Computed values

MgAgAs-type LuPtSb, $\mathrm{Pb_{Sb}}$ defect, 1 in 8
functional: r2SCAN meta-GGA
energy of substitution: 0.98 eV